{"compound": "Mg2Ni3In", "space_group": "P63/mmc", "system": "neutral Ni vacancy, 36-atom cell", "method": "HSE06", "density of states within about 0.4 eV of the Fermi energy [states/eV per atom]": 0.418}
{"compound": "CaLu2O4", "space_group": "Fd-3m", "system": "neutral Lu vacancy, 28-atom cell, from the pure elements", "method": "r2SCAN", "E_f [eV]": 13.68}
{"compound": "Hf5S8Se2", "space_group": "C2/m", "system": "sheet, 1 layer", "method": "PET-MAD-S 1.6+D3(BJ) (machine-learned potential)", "energy of cleavage [J m-2]": 0.33}
{"compound": "Cs2PdHgCl6", "space_group": "I4/mmm", "system": "Ba substituting for Cs, 1 in 6", "method": "r2SCAN", "remark": "doubtful: the result may have an error that comes from the set-up or the analysis", "mean dopant–neighbour distance over the 12 closest atoms [Å]": 3.601}
{"compound": "orthorhombic PtGe(110) surface", "system": "7.8 Å film", "method": "PBEsol", "E_surf [J m-2]": 1.42}
{"compound": "MgNi4As2", "space_group": "P42/mnm", "system": "(001) surface, 5.5 Å film", "method": "HSE06", "remark": "doubtful: it includes the strain energy of another functional's geometry", "E_surf [J m-2]": 1.51}
{"compound": "ZrY2P3(100) surface", "space_group": "No. 139", "system": "3.9 Å film", "method": "HSE06", "work function [eV]": 3.21}
{"compound": "LaCuGa3", "space_group": "I4mm", "method": "r2SCAN", "density of states within about 0.2 eV of the Fermi energy [states/eV per atom]": 0.298}
{"compound": "Ni3Ir(110) surface", "space_group": "No. 123", "system": "7.3 Å film", "method": "PBEsol", "work function [eV]": 5.25}
{"compound": "WMoNbC3", "space_group": "Pm", "method": "LDA", "density of states within about 0.4 eV of the Fermi energy [states/eV per atom]": 0.465}
{"compound": "Ni3Ba", "space_group": "No. 194", "method": "PET-OMat-S (machine-learned potential)", "VRH shear modulus G [GPa]": 28.62, "E_Hill [GPa]": 75.19, "C11 [GPa]": 165.1, "C12 [GPa]": 57.42, "C13 [GPa]": 21.60, "C33 [GPa]": 102.3}
{"compound": "Cu4Ni3", "space_group": "No. 160", "method": "EAM (force field)", "C44 [GPa]": 57.87, "Voigt-Reuss-Hill Poisson ratio ν_VRH": 0.289}
{"compound": "Zn11Eu", "space_group": "No. 141", "method": "r2SCAN", "density of states within about 0.4 eV of the Fermi energy [states/eV per atom]": 0.538, "spin polarization near the Fermi level [%]": 67.06, "largest local spin magnetic moment μ_spin [Bohr magnetons]": 6.860}
{"compound": "CuAg2AsS4", "space_group": "No. 82", "system": "Hg atom occupying an Ag lattice site (site 1 of 2), 1 in 8", "method": "r2SCAN", "substitution energy E_sub [eV]": 0.79}
{"compound": "Ta2VMoC2", "space_group": "P3m1", "system": "Zr substituting for V, 1 in 4", "method": "BLYP", "remark": "doubtful: the average over energy may be far from the value at the Fermi level itself, and can even change the other way", "density of states within about 0.4 eV of the Fermi energy [states/eV per atom]": 0.455}
{"compound": "Tl3SbAs2Te6", "space_group": "No. 12", "method": "rSCAN", "remark": "doubtful", "hole conductivity effective mass (directional harmonic mean) [m₀]": 0.185}